Computed values

We ran r²SCAN+rVV10 on the CoIn6Bi2(10-10) surface (space group P-62m) (20.7 Å thick film) and found that its work function is 4.32 eV.